Calculated properties

reaction Ni(CH2CHCH2)(Cp)* → Ni(cyclo[CCHCHCHCH])(CH2CHCH2)* + H* on Ni/Si-terminated NiSi(111) precovered with 2.6 N(CH3)2 per nm², 1.16 nm² cell
functional: rev-vdW-DF2
remark: this method missed its lab check on clean surfaces' barriers; the barrier may be too high, as the path starts above the reactants' lowest state; the layer rearranges into a higher form than its reference, and a lower one may exist; any barrier to entering the layer is left out
energy of the transition state relative to the gas-phase reactant: -0.17 eV

the reaction MoO2Br2* → MoOBr2* + O* on Mo(321) precovered with 16.2 B per nm², 1.11 nm² cell
functional: RPBE//rev-vdW-DF2
remark: the barrier may be too high, as the path starts above the reactants' lowest state; the surface itself rearranges; the layer rearranges into a higher form than its reference, and a lower one may exist; the search may have missed a lower arrangement of the layer; a lower path, on which other bonds change too, may exist; further bonds break past the saddle
energy of the transition state relative to the gas-phase reactant: -0.50 eV
energy of the transition state less that on the clean surface, both relative to the gas: 3.69 eV

the reaction Rh(Me-amd)(CO)2* → Rh(Me-amd)(CO)* + CO* on Rh(111) precovered with 6.4 CH3 per nm², 1.57 nm² cell, Me-amd: N,N'-dimethylacetamidinate
functional: optB88-vdW//rev-vdW-DF2
remark: the same calculation in rev-vdW-DF2 missed its lab check on clean surfaces' barriers; the saddle has no imaginary mode on a rigid slab; any barrier to entering the layer is left out
energy of the transition state relative to the gas-phase reactant: -2.60 eV

reaction Ru(cymene)(chd)* → Ru(cyclo[C(CH(CH2)(CH3))CHCHC(CH3)CHCH])(chd)* + H* on Ru(10-15) precovered with 0.6 cymene per nm², 1.69 nm² cell, chd: 1,3-cyclohexadiene, cymene: p-cymene
functional: optB88-vdW//rev-vdW-DF2
remark: the same calculation in rev-vdW-DF2 missed its lab check on clean surfaces' barriers; the search may have missed a lower arrangement of the layer
energy of the transition state relative to the gas-phase reactant: -4.35 eV
energy of the transition state less that on the clean surface, both relative to the gas: 0.36 eV

the reaction SiH3CH3* → CH3* + SiH3* on Ni-terminated δ-Ni2Si(100) (axes b < a < c) precovered with 2.9 PF3 per nm², 1.05 nm² cell
functional: r2SCAN+rVV10//rev-vdW-DF2
remark: the same calculation in rev-vdW-DF2 missed its lab check on clean surfaces' barriers; the barrier may be too high, as the path starts above the reactants' lowest state; the layer rearranges into a higher form than its reference, and a lower one may exist
energy of the transition state relative to the gas-phase reactant: -0.52 eV

reaction Cu(acac)2* → Cu(CH3C(O)CHC(CH2)O)(acac)* + H* on Al-terminated θ-CuAl2(001) precovered with 16.4 H per nm², 1.83 nm² cell, acac: acetylacetonate
functional: RPBE//rev-vdW-DF2
remark: the barrier may be too high, as the path starts above the reactants' lowest state; the surface itself rearranges; the layer rearranges into a higher form than its reference, and a lower one may exist; may include a further rebuilding of the surface
energy of the transition state relative to the gas-phase reactant: 0.90 eV

elementary step H<sub>2</sub>O<sub>2</sub>* → OOH* + H* on the Ir(111) surface precovered by 2.5 Me-amd nm⁻², 1.61 nm² cell, Me-amd: N,N'-dimethylacetamidinate
functional: optB88-vdW//rev-vdW-DF2
remark: the same calculation in rev-vdW-DF2 missed its lab check on clean surfaces' barriers; any barrier to entering the layer is left out
energy of the transition state relative to the gas-phase reactant: -0.47 eV

reaction Ru(tmm)(CO)3* → Ru(CH2C(CH)CH2)(CO)3* + H* on Al-terminated RuAl(100) precovered with 14.9 Al per nm², 1.61 nm² cell, tmm: trimethylenemethane
functional: r2SCAN+rVV10//rev-vdW-DF2
remark: the same calculation in rev-vdW-DF2 missed its lab check on clean surfaces' barriers; the surface itself rearranges; the layer is metastable; a lower path, on which other bonds change too, may exist
energy of the transition state relative to the gas-phase reactant: -0.16 eV